Calculated properties

With DFT-HSE06, we obtain for the Fr$_2$WOCl$_5$ (100) surface (space group I4mm) (3.6 Å thick film) a theoretical band gap of 0.00 eV.

With HISS, we obtain for a neutral missing titanium atom (v$_{Ti}$) (site 2 of 2) in Ti$_3$CrC$_4$ (titanium chromium carbide) (space group R$\bar{3}$m) (simulation box of 32 atoms) a density of states within about 0.4 eV of the Fermi level of 0.176 states/eV per atom, a spin polarisation near the Fermi level of 23.84 %, a net spin moment of the cell of 5.476 μB and a largest spin moment on one atom of 2.346 μB.